First-principles data

When La<sub>2</sub>GeSiSe [R3m, #160] is calculated with DFT-PBEsol, the phonon-limited electrical resistivity at 300 K in the lowest-resistivity direction is 27.86 μΩ cm, the electrical resistivity anisotropy ratio (max/min) is 5.74, the phonon-limited electrical resistivity at 77 K from the Ziman formula is 6.15 μΩ cm, the phonon-limited TCR at 300 K is 0.37 % per K, the Drude scattering time τ at 300 K is 7.8 fs and the DFT-PBEsol intraband plasma frequency is 4.05 eV. We ran DFT-PBEsol on AlRh<sub>2</sub>Mg [Fm-3m, #225] and found that its phonon-limited electrical resistivity at 300 K in the lowest-resistivity direction is 2.90 μΩ cm, its electrical resistivity anisotropy ratio (max/min) is 1.00, its phonon-limited electrical resistivity at 77 K from the Ziman formula is 0.38 μΩ cm, its phonon-limited TCR at 300 K is 0.379 % per K, its Drude scattering time τ at 300 K is 44.7 fs and its DFT-PBEsol intraband plasma frequency is 6.14 eV.